compound	system	functional	remark	energy change on moving the solute from a substitutional site in bulk Ru to the segregation site [eV]
S impurity at the (11-24) symmetric tilt boundary with [1-100] tilt axis in hexagonal close-packed Ru	Ru-site substitution, d = 1.2 Å from the GB plane, GB area per solute 0.65 nm²	r2SCAN meta-GGA	this method missed its lab check	-2.32